First-principles data

formula & symmetry & system & method & remark & surface energy γ [J/m^2] & lab value \\
\hline
silver zinc gallium telluride AgZnGaTe$_{3}$ & C222, No. 21 & (301) surface plane & r²SCAN+rVV10 & - & 0.40 & - \\
(101)-oriented intermetallic Mn$_{2}$Fe$_{3}$Al$_{4}$ surface & C2/m, No. 12 & - & r²SCAN & - & 1.81 & - \\
titanium tin oxide TiSnO$_{4}$ & Cmmm, No. 65 & (110) surface plane & r²SCAN+rVV10 & - & 1.45 & - \\
(21$\bar{3}$0)-oriented RbGe$_{3}$NbO$_{9}$ surface & P$\bar{6}$c2, No. 188 & - & r²SCAN & may be polar & 1.11 & - \\
zirconium tin carbide Zr$_{5}$Sn$_{2}$C$_{3}$ & R$\bar{3}$m, No. 166 & (10$\bar{1}$1) surface plane & r²SCAN & - & 1.90 & - \\
(102)-oriented ordered Hf$_{0.5}$Ti$_{0.5}$Rh surface & P4/mmm, No. 123 & - & r²SCAN & - & 1.72 & - \\
(001)-oriented intermetallic Fe$_{5}$Al$_{6}$ surface & Immm, No. 71 & - & r²SCAN & - & 1.85 & - \\
(10$\bar{1}$)-oriented Ca(OH)$_{2}$ surface & P2$_{1}$/c, No. 14 & - & r²SCAN & - & 0.52 & Ca(OH)2 (P-3m1): mean surface energy 1.18 J/m² (296 K, total surface energy (enthalpy), heat of solution) \\